{"compound": "Σ3 (112)[1-10] symmetric tilt grain boundary in fcc Ir", "system": "pulled perpendicular to the grain boundary at 0 K, cross-sectional lattice fixed, 32 sites, minimum width 2.7 Å, boundaries spaced 13 Å, plane waves to 450 eV, strain counted from the clean bicrystal", "method": "r²SCAN", "distance between the Ir–Ir neighbours stretched most by the load at the highest stress [angstrom]": 3.67, "largest inscribed-sphere radius at maximum stress, to the nearest nucleus [angstrom]": 2.3, "maximum relative lateral slip of neighbor atoms at the stress maximum [angstrom]": 0.4}